Calculated properties

zinc perrhenate (P-3m1) by HSE06 hybrid DFT → computed 1L band gap 5.85 eV
Mg2In2Se4S (P-3m1) by HSE06 hybrid DFT → computed 1L band gap 2.00 eV
YHI2 (R3m) by HSE06 hybrid DFT → computed 1L band gap 4.16 eV
Zr3TiS8 (R-3m) by HSE06 hybrid DFT → computed 1L band gap 1.55 eV
AlBS3 (Cmc21) by HSE06 hybrid DFT → computed 1L band gap 3.26 eV
ZrTe2S6 (C2/m) by HSE06 hybrid DFT → computed 1L band gap 1.55 eV
PaHSe2 (R3m) by HSE06 hybrid DFT → computed 1L band gap 2.29 eV
erbium(III) chloride (C2/m) by HSE06 hybrid DFT (remark: 4f levels left out) → computed 1L band gap 6.60 eV
C6H10MnN8O (P-1) by HSE06 hybrid DFT → computed 1L band gap 2.83 eV
NaTlBeF4 (P21/m) by HSE06 hybrid DFT → computed 1L band gap 6.36 eV
zinc telluride (P-3m1) by r²SCAN+rVV10 → computed 1L band gap 1.41 eV, computed monolayer band gap with spin-orbit coupling 1.13 eV
gallium monosulfide (R3m) by HSE06 hybrid DFT → computed 1L band gap 3.27 eV
Ni(ClO4)2 (R-3) by HSE06 hybrid DFT → computed 1L band gap 5.55 eV
WP4O13 (P-1) by r²SCAN+rVV10 → computed 1L band gap 2.52 eV, computed monolayer direct band gap 2.53 eV, computed monolayer band gap with spin-orbit coupling 2.43 eV
GaSnON (Pca21) by HSE06 hybrid DFT → computed 1L band gap 3.49 eV
Ta2BSe2 (R-3m) by r²SCAN+rVV10 → computed 1L band gap 0.00 eV